With r²SCAN, we obtain for Lu$_3$BC$_3$ (No. 63) an electron occupation of the 5d subshell per lutetium atom of 1.9, an electron occupation of the 4f subshell per lutetium atom of 14, a barycentre of the filled part of the Lu 4f band referenced to the Fermi energy of -4.18 eV, an electron occupation of the 2p subshell per boron atom of 2.3, an electron occupation of the 2p subshell per carbon atom of 3.4 and a barycentre of the filled part of the C 2p band referenced to the Fermi energy of -2.91 eV.

Calculations on Zr$_6$Sb$_2$P (No. 189) with r²SCAN yield an electron occupation of the 3p subshell per phosphorus atom of 3.6 and a barycentre of the filled part of the P 3p band referenced to the Fermi energy of -4.52 eV.

With r²SCAN, we obtain for Na$_3$LiTh$_2$S$_6$ (No. 12) an electron occupation of the 6d subshell per thorium atom of 2.3, an electron occupation of the 5f subshell per thorium atom of 0.7, a centroid of the occupied Th 5f PDOS (E$_{VBM}$ = 0) of -0.64 eV, an electron occupation of the 3p subshell per sulfur atom of 4.9 and a centroid of the occupied S 3p PDOS (E$_{VBM}$ = 0) of -1.07 eV.

Calculations on ZnInON (No. 26) with r²SCAN yield an electron occupation of the 2p subshell per oxygen atom of 5.1, a centroid of the occupied O 2p PDOS (E$_{VBM}$ = 0) of -3.37 eV, an electron occupation of the 2p subshell per nitrogen atom of 4.5 and a centroid of the occupied N 2p PDOS (E$_{VBM}$ = 0) of -2.03 eV.

Calculations on Ca$_2$PdPt$_3$Ga$_4$ (No. 115) with r²SCAN yield an electron occupation of the 4d subshell per palladium atom of 9.3, a barycentre of the filled part of the Pd 4d band referenced to the Fermi energy of -3.55 eV, an electron occupation of the 5d subshell per platinum atom of 9.1, a barycentre of the filled part of the Pt 5d band referenced to the Fermi energy of -3.72 eV, an electron occupation of the 4s subshell per gallium atom of 1.3 and a barycentre of the filled part of the Ga 4s band referenced to the Fermi energy of -6.83 eV.

Calculations on Lu$_3$Pd$_2$Ga$_9$ (No. 71) with r²SCAN yield an electron occupation of the 4s subshell per gallium atom of 0.9, a barycentre of the filled part of the Ga 4s band referenced to the Fermi energy of -7.67 eV, an electron occupation of the 4p subshell per gallium atom of 2.2 and a barycentre of the filled part of the Ga 4p band referenced to the Fermi energy of -4.17 eV.

Calculations on MnPd$_{15}$Sn$_4$ (No. 123) with r²SCAN yield an electron occupation of the 3d subshell per manganese atom of 5.4, a barycentre of the filled part of the Mn 3d band referenced to the Fermi energy of -2.87 eV, an electron occupation of the 4d subshell per palladium atom of 9.4, a barycentre of the filled part of the Pd 4d band referenced to the Fermi energy of -2.70 eV, an electron occupation of the 5s subshell per tin atom of 1.4 and a barycentre of the filled part of the Sn 5s band referenced to the Fermi energy of -7.56 eV.

With r²SCAN+rVV10, we obtain for NaCuSnCl$_6$ (No. 163) an electron occupation of the 3d subshell per copper atom of 9.8, a centroid of the occupied Cu 3d PDOS (E$_{VBM}$ = 0) of -0.55 eV, an electron occupation of the 5s subshell per tin atom of 0.9, a centroid of the occupied Sn 5s PDOS (E$_{VBM}$ = 0) of -8.71 eV, an electron occupation of the 5p subshell per tin atom of 1.7 and an electron occupation of the 3p subshell per chlorine atom of 5.5.

With r²SCAN, we obtain for SrFeRhSi2 (I-4m2) an electron occupation of the 3d subshell per iron atom of 6.9, a barycentre of the filled part of the Fe 3d band referenced to the Fermi energy of -2.28 eV, an electron occupation of the 4d subshell per rhodium atom of 8.5, a barycentre of the filled part of the Rh 4d band referenced to the Fermi energy of -3.26 eV, an electron occupation of the 3p subshell per silicon atom of 3.1 and a barycentre of the filled part of the Si 3p band referenced to the Fermi energy of -3.16 eV.

Calculations on YCo(CN)$_6$ (No. 194) with r²SCAN yield an electron occupation of the 4d subshell per yttrium atom of 1.2, a centroid of the occupied Y 4d PDOS (E$_{VBM}$ = 0) of -3.36 eV, an electron occupation of the 3d subshell per cobalt atom of 7.6, a centroid of the occupied Co 3d PDOS (E$_{VBM}$ = 0) of -1.65 eV, an electron occupation of the 2p subshell per carbon atom of 2.4 and a centroid of the occupied C 2p PDOS (E$_{VBM}$ = 0) of -2.74 eV.

Calculations on Mg$_2$NiPdAs$_2$ (No. 72) with r²SCAN yield an electron occupation of the 3d subshell per nickel atom of 9.0, a barycentre of the filled part of the Ni 3d band referenced to the Fermi energy of -1.88 eV, an electron occupation of the 4d subshell per palladium atom of 9.4, a barycentre of the filled part of the Pd 4d band referenced to the Fermi energy of -3.46 eV, an electron occupation of the 4s subshell per arsenic atom of 1.7 and a barycentre of the filled part of the As 4s band referenced to the Fermi energy of -11.70 eV.

Calculations on Mg9GaSn2 (P4/mmm) with r²SCAN yield an electron occupation of the 5p subshell per tin atom of 4.2 and a barycentre of the filled part of the Sn 5p band referenced to the Fermi energy of -2.73 eV.

With r²SCAN+U, we obtain for Co$_2$Ti$_3$W(PO$_4$)$_6$ (No. 146) an electron occupation of the 3p subshell per phosphorus atom of 1.0, a centroid of the occupied P 3p PDOS (E$_{VBM}$ = 0) of -7.63 eV, an electron occupation of the 2p subshell per oxygen atom of 5.0 and a centroid of the occupied O 2p PDOS (E$_{VBM}$ = 0) of -5.40 eV.

With r²SCAN, we obtain for La$_3$RhGa$_2$ (No. 62) an electron occupation of the 4s subshell per gallium atom of 1.2, a barycentre of the filled part of the Ga 4s band referenced to the Fermi energy of -5.95 eV, an electron occupation of the 4p subshell per gallium atom of 2.1 and a barycentre of the filled part of the Ga 4p band referenced to the Fermi energy of -1.35 eV.

Calculations on Fr$_2$NbOF$_5$ (No. 107) with r²SCAN yield an electron occupation of the 4d subshell per niobium atom of 2.4, a centroid of the occupied Nb 4d PDOS (E$_{VBM}$ = 0) of -3.09 eV, an electron occupation of the 2p subshell per oxygen atom of 4.7, a centroid of the occupied O 2p PDOS (E$_{VBM}$ = 0) of -0.38 eV, an electron occupation of the 2p subshell per fluorine atom of 5.6 and a centroid of the occupied F 2p PDOS (E$_{VBM}$ = 0) of -2.16 eV.

Calculations on In3NpCl7 (Cm) with r²SCAN+U yield an electron occupation of the 5s subshell per indium atom of 1.9, a centroid of the occupied In 5s PDOS (E$_{VBM}$ = 0) of -2.05 eV, an electron occupation of the 5p subshell per indium atom of 0.8, an electron occupation of the 6d subshell per neptunium atom of 2.1, an electron occupation of the 5f subshell per neptunium atom of 3.8 and a centroid of the occupied Np 5f PDOS (E$_{VBM}$ = 0) of -2.01 eV.